Calculated properties

Task: estimate the rev-vdW-DF2//r²SCAN+rVV10 result for the reaction Zr(NH2)3* + F* + NH3(g) → Zr(NH2)4* + HF(g) at a top Zr atom (originally bonded to 6 F; already out on the surface, 6.4 Å from its lattice site) on fluorinated m-ZrO2(-111) with 18.0 F/nm² (1.33 nm² cell of a rebuilt version of the surface) (remark: not checked against measurements; a state may be metastable; includes a rearrangement of the surface; the surface has many rebuilt forms, and lower ones may exist; the surface is metastable, as it has a lower form).
Answer: reaction energy of the ligand's uptake 0.95 eV

Q: What does RPBE//r²SCAN+rVV10 give for the reaction Sc(NMe2)* + F* + HNMe2(g) → Sc(NMe2)2* + HF(g) at a top Sc atom (originally bonded to 6 F) on six-coordinated surface site of ScF3(100) (1.62 nm² surface cell) (remark: not checked against measurements; a state may be metastable)?
A: The reaction energy of the ligand's uptake is 2.03 eV.

Task: estimate the HSE06-D3(BJ)//r²SCAN+rVV10 result for the reaction Al* + F* + CH3OH(g) → Al(OCH3)* + HF(g) at a top Al atom (originally bonded to 3 F and 3 O) on fluorinated α-Al2O3(0001) with 10.2×10¹⁴ F/cm² (1.37 nm² cell of a rebuilt version of the surface) (remark: not checked against measurements; the surface has many rebuilt forms, and lower ones may exist).
Answer: reaction energy of the ligand's uptake -0.58 eV

Q: What does RPBE//r²SCAN+rVV10 give for the reaction Ga* + F* + Zn(C2H5)2(g) → Ga(C2H5)* + ZnF(C2H5)(g) at a top Ga atom (originally bonded to 6 F) on six-coordinated surface site of GaF3(01-12) (2.01 nm² surface cell) (remark: not checked against measurements; a state may be metastable)?
A: The reaction energy of the ligand's uptake is -0.30 eV.

Q: What does rev-vdW-DF2//r²SCAN+rVV10 give for the reaction Zr(NMe2)3* + F* + Ga(NMe2)3(g) → Zr(NMe2)4* + GaF(NMe2)2(g) at a top Zr atom (originally bonded to 6 F) on β-ZrF4 (-111) facet (1.80 nm² surface cell) (remark: not checked against measurements; a state may be metastable)?
A: The reaction energy of the ligand's uptake is 0.50 eV.

Q: What does HSE06-D3(BJ)//r²SCAN+rVV10 give for the reaction Sn(CF3COO)* + F* + CF3COOH(g) → Sn(CF3COO)2* + HF(g) at a top Sn atom (originally bonded to 6 F) on (001)-oriented SnF4 surface (1.65 nm² surface cell) (remark: not checked against measurements; a state may be metastable)?
A: The reaction energy of the ligand's uptake is 0.59 eV.

Task: estimate the r²SCAN+rVV10 result for the reaction MgCl2* + PEt3(g) → MgCl2(PEt3)* at a top Mg atom (originally bonded to 5 O) on bare MgO(100) (1.41 nm² cell) (remark: not checked against measurements; a state may be metastable).
Answer: reaction energy of the ligand's uptake -0.99 eV

Q: What does r²SCAN+rVV10 give for the reaction CoCl2* + CO(g) → CoCl2(CO)* at a top Co atom (originally bonded to 5 O) on bare CoO(100) (1.42 nm² cell) (remark: not checked against measurements; a state may be metastable; another spin state is close in energy; its electronic state is in doubt)?
A: The reaction energy of the ligand's uptake is -0.92 eV.

Q: What does rev-vdW-DF2//r²SCAN+rVV10 give for the reaction Ba* + F* + H2(g) → BaH* + HF(g) at a top Ba atom (originally bonded to 7 F) on BaF2(111) (1.48 nm² cell) (remark: not checked against measurements)?
A: The reaction energy of the ligand's uptake is 2.45 eV.

Q: What does rev-vdW-DF2//r²SCAN+rVV10 give for the reaction GaBr2* + F* + HBr(g) → GaBr3* + HF(g) at a top Ga atom (originally bonded to 3 N and 3 F) on GaN(0001):F (3 F per 4 top Ga) (1.40 nm² surface cell) (remark: not checked against measurements; a state may be metastable; the polar slab has an unscreened field)?
A: The reaction energy of the ligand's uptake is -0.49 eV.

Task: estimate the rev-vdW-DF2//r²SCAN+rVV10 result for the reaction Zr* + F* + SiH4(g) → ZrH* + SiH3F(g) at a top Zr atom (originally bonded to 6 F) on non-crystalline ZrF4 (1.39 nm² surface cell) (remark: not checked against measurements; one site of one small amorphous model).
Answer: reaction energy of the ligand's uptake 0.83 eV

Q: What does rev-vdW-DF2//r²SCAN+rVV10 give for the reaction Pd(acac)* + Cl* + Hacac(g) → Pd(acac)2* + HCl(g) at a top Pd atom (originally bonded to 4 Cl) on α-PdCl2(110) surface (1.55 nm² surface cell) (remark: not checked against measurements; a state may be metastable)?
A: The reaction energy of the ligand's uptake is 0.25 eV.

Q: What does HSE06-D3(BJ)//r²SCAN+rVV10 give for the reaction Cu* + CO(g) → Cu(CO)* at a top Cu atom (originally bonded to 3 Br) on CuBr(110) (1.78 nm² cell) (remark: not checked against measurements; the whole slab distorted, so it may not be the real surface)?
A: The reaction energy of the ligand's uptake is -0.80 eV.

Task: estimate the HSE06-D3(BJ)//r²SCAN+rVV10 result for the reaction Ti(SCH3)3* + CH3SH(g) → Ti(SCH3)4* + H* (on O) at a top Ti atom (originally bonded to 5 O) on clean rutile TiO2(110) surface (1.15 nm² surface cell) (remark: not checked against measurements; a state may be metastable; sensitive to the slab's thickness).
Answer: reaction energy of the ligand's uptake -0.58 eV

Q: What does ωB97M-V//r²SCAN+rVV10 give for the reaction Al(acac)2* + F* + Hacac(g) → Al(acac)3* + HF(g) at a top Al atom (originally bonded to 6 F) on α-AlF3(01-12) at its sixfold-coordinated site (1.92 nm² surface cell) (remark: not checked against measurements; a state may be metastable; crowded by its periodic images)?
A: The reaction energy of the ligand's uptake is 0.78 eV.

Task: estimate the HSE06-D3(BJ)//r²SCAN+rVV10 result for the reaction Zn* + PMe3(g) → Zn(PMe3)* at the added Zn atom (originally bonded to 5 F) on ZnF2(110) with a single extra ZnF2 formula unit (1.65 nm² surface cell) (remark: not checked against measurements; a state may be metastable).
Answer: reaction energy of the ligand's uptake -1.98 eV

Task: estimate the RPBE//r²SCAN+rVV10 result for the reaction La* + Cl* + CF3COOH(g) → La(CF3COO)* + HCl(g) at a top La atom (originally bonded to 8 Cl) on (10-10)-oriented LaCl3 surface (1.96 nm² surface cell) (remark: not checked against measurements).
Answer: reaction energy of the ligand's uptake -0.15 eV

Task: estimate the HSE06-D3(BJ)//r²SCAN+rVV10 result for the reaction Sc* + CH3OH(g) → Sc(OCH3)* + H* (on O) at a top Sc atom (originally bonded to 5 O) on bare (111) facet of bixbyite-structured Sc2O3 (1.67 nm² surface cell) (remark: not checked against measurements).
Answer: reaction energy of the ligand's uptake -1.88 eV

Task: estimate the HSE06-D3(BJ)//r²SCAN+rVV10 result for the reaction Hf* + F* + Sn(acac)2(g) → Hf(acac)* + SnF(acac)(g) at a top Hf atom (originally bonded to 6 F) on non-crystalline HfOF2 (1.39 nm² surface cell) (remark: not checked against measurements; one site of one small amorphous model).
Answer: reaction energy of the ligand's uptake -0.89 eV

Q: What does RPBE//r²SCAN+rVV10 give for the reaction Ag* + Cl* + C2H6(g) → Ag(C2H5)* + HCl(g) at a top Ag atom (originally bonded to 4 Cl) on AgCl(100) (1.81 nm² cell) (remark: not checked against measurements; a state may be metastable; the whole slab distorted, so it may not be the real surface)?
A: The reaction energy of the ligand's uptake is 1.57 eV.

Q: What does rev-vdW-DF2//r²SCAN+rVV10 give for the reaction Cr(CH3)* + F* + Al(CH3)3(g) → Cr(CH3)2* + AlF(CH3)2(g) at a top Cr atom (originally bonded to 5 F) on fivefold site on the (01-12) surface of CrF3 (1.27 nm² surface cell) (remark: not checked against measurements; a state may be metastable; its electronic state is in doubt)?
A: The reaction energy of the ligand's uptake is 0.16 eV.